Simulation summary

* defect chalcopyrite mercury gallium sulfide: DFT-r2SCAN r2SCAN phonon thermal conductivity in the a direction at 300 K from Boltzmann transport theory 2.39 W/(m K), r2SCAN lattice thermal conductivity κ_L in the b direction at 300 K from the phonon Boltzmann equation 2.39 W/(m K), r2SCAN BTE lattice thermal conductivity along c at 300 K 2.30 W/(m K), cutoff MFP giving half of the total lattice thermal conductivity at 300 K by the BTE with the r2SCAN meta-GGA 93.7 nm, isotopically pure average lattice thermal conductivity at 300 K (r2SCAN, BTE) 2.38 W/(m K), four-phonon scattering rate of heat-carrying phonons normalized to their total rate at 300 K (Boltzmann equation, r2SCAN functional) 17.0 %